Crystal, Space group, Method, Remark, Mg6NiO8–Be6NiO8 mixing energy (Fm-3m endmembers as reference) [meV per atom]
Mg5BeNiO8, "Immm, #71", DFT-PBEsol, doubtful: the cell and its end members may not have kept one structure, 44.68